Computed values

formula; case; method; remark; result
CdTe (F-43m) with Br on 1.56% of the Te sites (2.3×10²⁰ cm⁻³); periodic array of neutral dopants, at the undoped r2SCAN+rVV10 lattice, no spin-orbit coupling; DFT-r2SCAN; not checked against measurements; electron–dopant scattering potential (rms matrix element × cell volume) for states 0.42 Å⁻¹ apart and 0.82 eV from the band edge 180 eV Å³
BAs (F-43m) with Si on 3.12% of the B sites (1.1×10²¹ cm⁻³); periodic array of neutral dopants, at the undoped r2SCAN lattice, no spin-orbit coupling; DFT-r2SCAN; not checked against measurements; electron–dopant scattering potential (rms matrix element × cell volume) for states 0.66 Å⁻¹ apart and 0.01 eV from the band edge 17 eV Å³
Hf_Ga-doped α-Ga2O3 (R-3c) at 6.25% Ga-site occupancy (2.6×10^21 cm^-3); non-SOC calculation, ordered array of neutral impurities, host at its undoped r2SCAN lattice constants; LAK on r²SCAN geometries; not checked against measurements; electron–dopant scattering potential (rms matrix element × cell volume) for states 0.86 Å⁻¹ apart and 1.91 eV from the band edge 20 eV Å³
R3m InGaZnO4 with 11.1% of the Zn atoms replaced by As (1.4×10²¹ cm⁻³); crystal with Ga layers and Zn layers kept apart, neutral dopants (q = 0) in a periodic array, cell vectors fixed at the undoped r2SCAN lattice, site symmetry 1, no spin-orbit interaction; DFT-r2SCAN; "not checked against measurements; another form is close in energy, and other methods may prefer it"; electron–dopant scattering potential (rms matrix element × cell volume) for states 0.73 Å⁻¹ apart and 1.51 eV from the band edge 89 eV Å³
InSb (F-43m) with Te on 3.12% of the Sb sites (4.5×10²⁰ cm⁻³); periodic array of neutral dopants, at the undoped r2SCAN+rVV10 lattice, no spin-orbit coupling; HSE06 on r²SCAN geometries; not checked against measurements; electron–dopant scattering potential (rms matrix element × cell volume) for states 0.83 Å⁻¹ apart and 0.74 eV from the band edge 66 eV Å³
In2O3 (Ia-3) doped with phosphorus to 9.5×10²⁰ cm⁻³ (3.12% of the indium sites); r2SCAN cell dimensions of the dopant-free crystal, periodic neutral dopants on 6-coordinate sites with O ligands, local point group 2, spin-orbit effects excluded; LAK on r²SCAN geometries; not checked against measurements; electron–dopant scattering potential (rms matrix element × cell volume) for states 0.62 Å⁻¹ apart and 1.21 eV from the band edge 11 eV Å³
In2O3 (Ia-3) doped with silicon to 4.8×10²⁰ cm⁻³ (1.56% of the indium sites); r2SCAN cell dimensions of the dopant-free crystal, periodic neutral dopants on 6-coordinate sites with O ligands, local point group -3, spin-orbit effects excluded; LAK on r²SCAN geometries; "not checked against measurements; another form is close in energy, and other methods may prefer it"; electron–dopant scattering potential (rms matrix element × cell volume) for states 0.54 Å⁻¹ apart and 0.99 eV from the band edge 5 eV Å³
InGaZnO4 (R3m) with H on 1% of the O sites (4.9×10²⁰ cm⁻³); crystal with Ga and Zn in separate layers, periodic array of neutral dopants, site beside 1 Ga and 3 Zn, at the undoped r2SCAN lattice, no spin-orbit coupling; TASK on r²SCAN geometries; not checked against measurements; electron–dopant scattering potential (rms matrix element × cell volume) for states 0.50 Å⁻¹ apart and 0.80 eV from the band edge 110 eV Å³